Computed values

## β-Si3N4(0001) with 6.0 F and 6.0 NH per nm², etch step (*N)2(*NH)SiF + HCl(g) → (*N)(*NH)SiClF + *NH (HCl breaking the Si-N back bond (to *N)), 1.50 nm² cell
r2SCAN+rVV10 results
remark: the saddle covers only a later part of the step; so low a frequency is only rough
lower bound on the imaginary frequency of the transition state: 114 cm-1